First-principles data

We ran r²SCAN on W on Ga's site with added H near the interface of amorphous Al2O3 on β-Ga2O3(-201) (7.0 Å into β-Ga2O3 from interface 1) (remark: one site in one model; the passivant doesn't stay bonded at the defect; its depth differs with its charge; not checked against measurements) and found that its H binding energy at fixed charge state q = +2 (free-atom reference, positive = bound) is 1.82 eV, its H binding energy at fixed charge state q = +1 (free-atom reference, positive = bound) is 1.28 eV, its binding energy (positive if bound) relative to a free H atom (Fermi level at the VBM of β-Ga2O3) is 3.43 eV and its binding energy (positive if bound) relative to a free H atom (Fermi level at the CBM of β-Ga2O3) is 1.28 eV.
We ran HISS on an O vacancy with added H near the Al2O3/GaN(0001) interface (interface 2 between GaN (N face, (000-1)) and amorphous Al2O3, 1.1 Å into the Al2O3) (remark: one site in one model; the defect moves or rebonds away from this site; the passivant doesn't stay bonded at the defect; includes a wider rearrangement of the stack; its depth differs with its charge; not checked against measurements) and found that its H binding energy at fixed charge state q = 0 (free-atom reference, positive = bound) is 1.55 eV.
We ran HISS on P on Si's site with added H near the interface of SiO2 on Si0.75Ge0.25(001) strained to Si (z = 3.5 Å into Si0.75Ge0.25, with z = 0 at interface 1) (remark: one site in one model; the passivant doesn't stay bonded at the defect; not checked against measurements) and found that its energy cost of removing the bound H as a free atom with the Fermi energy at the valence band edge Ev of Si0.75Ge0.25 is 1.14 eV, its H binding energy Eb (free-atom reference, positive if bound, EF at Si0.75Ge0.25 midgap) is 1.34 eV and its Eb vs. free H atom (EF = Ec of Si0.75Ge0.25, > 0 if bound) is 1.93 eV.
When an O vacancy with added H near the interface of orthorhombic Hf0.5Zr0.5O2(100) on amorphous Al2O3 (0.0 Å into the amorphous Al2O3 from interface 1) is calculated with HISS (remark: one site in one model; not checked against measurements), the H binding energy at fixed charge state q = +1 (free-atom reference, positive = bound) is 3.61 eV, the H binding energy at fixed charge state q = 0 (free-atom reference, positive = bound) is 3.04 eV, the H binding energy at fixed charge state q = -1 (free-atom reference, positive = bound) is 3.23 eV and the binding energy (positive if bound) relative to a free H atom (Fermi level at the CBM of orthorhombic Hf0.5Zr0.5O2) is 3.23 eV.
When an O vacancy with added H near the interface of amorphous Hf0.5Zr0.5O2 on amorphous SiO2 (1.2 Å into the amorphous Hf0.5Zr0.5O2 from interface 1) is calculated with HSE06 (remark: one site in one model; not checked against measurements), the H binding energy at fixed charge state q = +1 (free-atom reference, positive = bound) is 3.62 eV and the binding energy Eb referenced to an isolated H atom, positive for a bound state, for the Fermi level at the conduction band minimum of amorphous Hf0.5Zr0.5O2 is 2.07 eV.
When an N vacancy with added H near the interface of Si3N4 on the polar faces of GaN (6.0 Å into the GaN from interface 2, the N face, (000-1), of GaN against Si3N4) is calculated with r²SCAN (remark: one site in one model; not checked against measurements), the H binding energy at fixed charge state q = +1 (free-atom reference, positive = bound) is 1.34 eV, the H binding energy at fixed charge state q = 0 (free-atom reference, positive = bound) is 2.35 eV, the H binding energy at fixed charge state q = -1 (free-atom reference, positive = bound) is 1.92 eV and the Eb vs. free H atom (EF = Ec of GaN, > 0 if bound) is 2.29 eV.
When an O vacancy with added H near the interface of SiO2 on the polar faces of GaN (interface 1 between GaN (Ga face, (0001)) and amorphous SiO2, 1.2 Å into the SiO2) is calculated with r²SCAN (remark: one site in one model; includes a wider rearrangement of the stack; not checked against measurements), the H binding energy at fixed charge state q = +1 (free-atom reference, positive = bound) is 3.51 eV, the H binding energy Eb (free-atom reference, positive if bound, EF at GaN midgap) is 2.76 eV and the Eb vs. free H atom (EF = Ec of GaN, > 0 if bound) is 2.75 eV.
When a V_As–H complex near the Al2O3/cation-terminated In0.5Ga0.5As(001) interface (2.0 Å into the In0.5Ga0.5As from interface 1, its upper cation-terminated (001) face against Al2O3) is calculated with HISS (remark: one site in one model; includes a wider rearrangement of the stack; the passivant doesn't stay bonded at the defect; its depth differs with its charge; not checked against measurements), the H binding energy at fixed charge state q = +1 (free-atom reference, positive = bound) is 1.72 eV and the energy cost of removing the bound H as a free atom with the Fermi energy at the valence band edge Ev of In0.5Ga0.5As is 2.46 eV.